Computed values

When Si substituting for In (site 3 of 3) in In3Ga3P2Sb4 (Cm) (1 in 9) is calculated with r2SCAN, the unit cell dimension a is 14.31 Å, the b lattice parameter is 4.336 Å, the unit cell dimension c is 12.21 Å, the mean dopant–neighbour distance over the 4 closest atoms is 2.509 Å and the ΔV/V (per-atom volumes) is -1.144 %.
We ran r2SCAN on Fe substituting for Mo (next to 2 S and 4 Se) in a sheet of NbMo3S4Se4 (16.7% Fe) and found that its workfunction is 5.3 eV.
When TeAsI (C2/m) is calculated with HSE06+D3(BJ), the theoretical max. energy gap near EF is 0.966 eV and the theoretical energy separation between the highest filled and lowest empty states is 0.966 eV.
When the Pt2NiAl4 (10-10) surface (R-3m) (3.6 Å thick film) is calculated with r2SCAN, the workfunction is 4.2 eV.
When GeSi3C3Sn (Amm2) is calculated with PET-OMat-S (machine-learned potential) (remark: without LO-TO splitting), the highest optical phonon frequency at Γ is 755 cm-1.
We ran r2SCAN on the SrLa2Sn2 (100) surface (P4/mbm) (13.5 Å thick film) and found that its E_surf is 1.1 J m-2.
We ran LDA on a Ni dopant on a Ru site in marcasite-type RuN2 (1 of 8 replaced) (remark: doubtful: it includes the strain energy of another functional's geometry) and found that its substitution energy E_sub is 0.3 eV.
When a neutral C monovacancy in a sheet of CoC4N2H4Cl2 (26-atom cell, chemical potentials of the pure elements) is calculated with HSE06 (remark: doubtful), the defect formation enthalpy ΔHf is 3.4 eV.
When a substitutional Cu impurity (site 2 of 2) in 4H-Ge (1 of 32 replaced) is calculated with PBEsol, the theoretical energy separation between the highest filled and lowest empty states is 0.000 eV.
When GaAl4P2Sb2As (C2) is calculated with HSE06, the cell volume per atom is 24 Å^3/atom.
We ran HSE06 on a neutral Pt monovacancy in La4PtZn3 (P4/mmm) (supercell of 32 atoms) and found that its density of states within about 0.4 eV of the Fermi energy is 0.751 states/eV per atom.
We ran r2SCAN on a neutral Ag monovacancy in SrAgIn2 (Cmcm) (supercell of 32 atoms) and found that its mean radial displacement of the defect's first coordination shell (positive outward) is -0.072 Å and its greatest distance moved by any host atom is 0.203 Å.